Compound	System	Method	Remark	Result
interstitial Cu near the interface of SiO2 on Si3N4	0.5 Å into the amorphous SiO2 from interface 2, bonded to 2 N + 2 O at charge +2, bonded to 1 N + 1 O + 2 Si at charge -1	r2SCAN meta-GGA	one site in one model; a metastable level in HSE06; not converged with the cell's size; the same calculation in HSE06 missed its lab check	transition level above valence band of amorphous Si3N4 (0/-1) 2.27 eV
near-interfacial H_i defect in an a-Al2O3/a-Si3N4 stack	4.6 Å from interface 1 in a-Al2O3, bonded to 1 O for q = +1 and to 1 Al for q = -1	HISS	one site in one model; a metastable level in HSE06; the H stays a proton, with its electrons on the stack's own atoms; its depth differs with its charge; the same calculation in HSE06 missed its lab check	transition level above valence band of amorphous Si3N4 (+1/0) 3.26 eV